First-principles data

[LAK] O vacancy (V_O) in an MIM stack of amorphous Al₂O₃ with Pt(111) electrodes, 2.3 Å from the electrode's outer plane at interface 1, at a site bonded to 2 Al + 1 Pt, 9.9×10¹³ per cm² (remark: one site in one model; only metastable here; run without spin; not checked against measurements): formation energy at the electrode's Fermi level (against O2 molecules) = 3.44 eV, scavenging energy to move this site's O into the electrode (negative if favourable) (between the electrode's inner atoms) = 4.32 eV, energy to move this site's O to the nearer interface (negative if favourable) = 2.52 eV
[r2SCAN] O vacancy in a stack of amorphous Al₂O₃ sandwiched between TiN(001) electrodes, 6.8 Å from the electrode's outer plane at interface 2, in the amorphous Al2O3, at a site bonded to 3 Al, 8.6×10¹³ per cm² (remark: one site in one model; not checked against measurements): formation energy at the electrode's Fermi level (against O2 molecules) = 6.34 eV, scavenging energy to move this site's O into the electrode (negative if favourable) (on an inner site of the electrode's N, which is pushed towards the interface or into it) = 7.03 eV, scavenging energy to move this site's O into the electrode (negative if favourable) (in a vacancy of N that the electrode already has) = 1.73 eV, energy to move this site's O to the nearer interface (negative if favourable) = 1.93 eV
[LAK] O on N's site in a stack of amorphous HfO₂ between TaN(001) electrodes, 4.5 Å inside the electrode from interface 1, at a site bonded to 6 Ta, 8.0×10¹³ per cm² (remark: one site in one model; not checked against measurements): formation energy at the electrode's Fermi level (against O2 molecules and N2 molecules) = -0.91 eV
[r2SCAN] interstitial O in a stack of amorphous HfO2 between W(110) electrodes with 6.2 more O per nm², 3.4 Å inside the electrode from interface 1, 8.8×10¹³ per cm² (remark: one site in one model; includes a wider rearrangement of the stack; not checked against measurements): formation energy at the electrode's Fermi level (against O2 molecules) = 0.08 eV
[LAK] H_i in a supercell of m-HfO₂(010) between Mo(110) electrode slabs, 3.2 Å inside the electrode from interface 1, 9.4×10¹³ per cm² (remark: one site in one model; not checked against measurements): formation energy at the electrode's Fermi level (against H2 molecules) = 0.50 eV
[LAK] interstitial O in a heterostructure of monoclinic HfO₂(010) between TiN(001) electrodes carrying 3.7 extra O per square nanometre, 10.4 Å from the electrode's outer plane at interface 1, in the monoclinic HfO2, 9.4×10¹³ per cm² (remark: one site in one model; the defect moves or rebonds away from this site; a lone defect's would differ; only one void was searched; not checked against measurements): formation energy at the electrode's Fermi level (against O2 molecules) = -0.84 eV
[r2SCAN] C on O's site in a stack of orthorhombic Hf0.5Zr0.5O2 between W(001) electrodes with 6.0 more O per nm², in the electrode's outer plane at interface 1, at a site bonded to 1 W + 2 Zr, 7.5×10¹³ per cm² (remark: one site in one model; the defect moves or rebonds away from this site; not checked against measurements): formation energy at the electrode's Fermi level (against graphite and O2 molecules) = 4.31 eV
[PBEsol] Ti vacancy in a stack of monoclinic ZrO2(010) between TiN(001) electrodes, in the electrode's outer plane at interface 1, at a site bonded to 5 N + 1 O, 9.2×10¹³ per cm² (remark: one site in one model; includes a wider rearrangement of the stack; not checked against measurements): formation energy at the electrode's Fermi level (against hcp Ti) = 4.72 eV
[HSE06] Al on Si's site in a stack of amorphous SiO2 between W(110) electrodes with 1.8 more O per nm², 3.0 Å from the electrode's outer plane at interface 1, in the amorphous SiO2, at a site bonded to 4 O, 8.8×10¹³ per cm² (remark: one site in one model; includes another atom's leaving its site; includes a wider rearrangement of the stack; a hybrid's energy for a metal is a doubtful reference; not checked against measurements): formation energy at the electrode's Fermi level (against fcc Al and Si) = -2.07 eV
[HSE06] Zr-site Al in the TiN(111)/o-phase Hf₀.₅Zr₀.₅O₂/TiN(111) capacitor enriched in O by 5.6 atoms/nm², 3.1 Å from the electrode's outer plane at interface 2, in the orthorhombic Hf0.5Zr0.5O2, at a site bonded to 6 O, 6.3×10¹³ per cm² (remark: one site in one model; run without spin; a hybrid's energy for a metal is a doubtful reference; not checked against measurements): formation energy at the electrode's Fermi level (against fcc Al and hcp Zr) = 0.64 eV
[LAK] Al on Hf's site in a stack of monoclinic HfO2(001) between Ti3AlC(001) electrodes, 5.2 Å from the electrode's outer plane at interface 1, in the monoclinic HfO2, at a site bonded to 7 O, 7.5×10¹³ per cm² (remark: one site in one model; not checked against measurements): formation energy at the electrode's Fermi level (against fcc Al and hcp Hf) = 1.36 eV
[HSE06] interstitial hydrogen in an a-SiO₂ stack contacted on both sides by TiN(001) electrodes, with an O excess of 1.7 nm⁻², 3.2 Å inside the electrode from interface 1, 8.6×10¹³ per cm² (remark: one site in one model; not checked against measurements): formation energy at the electrode's Fermi level (against H2 molecules) = 2.32 eV